| crystal | system | functional | remark | r(S_ads–O_surf) [Å] | r(S_ads–Si_surf) [Å] | height above the topmost non-hydrogen atom of the adsorbate-free surface [Å] |
|---|---|---|---|---|---|---|
| amorphous SiO2 with 4.1 OH per nm² | S atom (bonded to O and Si of the surface) of adsorbed atomic S, coverage 0.69 per nm² | r²SCAN+rVV10 | one small patch, and a learned potential made the glass; the surface is metastable, as it has a lower form; a bond of the surface opens | 1.69 | 2.15 | -0.9 |